## hydrogen at the asymmetric Σ75 (3 -4 0)/(2 -11 10) grain boundary with 52.2° misorientation in body-centered cubic molybdenum, lowest-lying configuration found, 1.34 solute atoms nm⁻²
RPBE results
remark: not checked against measurements
segregation energy from its most stable site in bulk Mo (negative if bound) (mean per solute atom): -0.86 eV